DFT results

## Cd4CaSr5 [P4/mmm, tetragonal]
PET-OMat-S (machine-learned potential) results
remark: without LO-TO splitting
highest phonon wavenumber at q = 0 (without LO–TO splitting): 122 1/cm